DFT results

At the r²SCAN+rVV10 level, a neutral Ta interstitial in tetragonal Sr2TaNbO6 in P4/mmm, No. 123 (30-atom supercell) shows a density of states N(E) averaged over approximately EF ± 0.4 eV of 0.267 states/eV per atom.
According to DFT-LDA, a Sn substitutional on Bi in tetragonal Ca4BiTe2I in I4/mmm, No. 139 (site fraction 1/4) (remark: doubtful: it includes the strain energy of another functional's geometry) has a ΔE_sub of 1.73 eV.
At the GGA-PBEsol level, a marcasite-type osmium ditelluride(100) slab (slab thickness = 10.5 Å) shows a calculated Eg of 0.00 eV.
At the r²SCAN level, a tetragonal Mg2Pt(101) slab in I4/mcm, No. 140 (slab thickness = 18.9 Å) (remark: doubtful) shows a density of states N(E) averaged over approximately EF ± 0.2 eV of 0.314 states/eV per atom.
At the HSE level, CuCoAs in P4/nmm shows a density of states N(E) averaged over approximately EF ± 0.4 eV of 0.229 states/eV per atom, a spin polarization near EF of 26.79 % and a highest spin moment of any atom of 1.833 Bohr magnetons.
At the DFT-LDA level, a tetragonal Zr2Ag3(110) slab in I4/mmm, No. 139 (slab thickness = 9.5 Å) shows a workfunction of 4.36 eV.
At the GGA-PBEsol level, a trigonal MgCd3Zn2S6(10-10) slab in P31m, No. 157 (slab thickness = 6.0 Å) shows a calculated Eg of 2.47 eV.
At the vdW-DF-cx level, a Cl substitutional on O (next to 1 Ge and 1 Si) in monoclinic GeSiN2O in Pc, No. 7 (site fraction 1/8) shows a calculated maximum gap around the Fermi energy of 1.787 eV and a calculated HOMO-LUMO energy gap ΔEHL of 0.473 eV.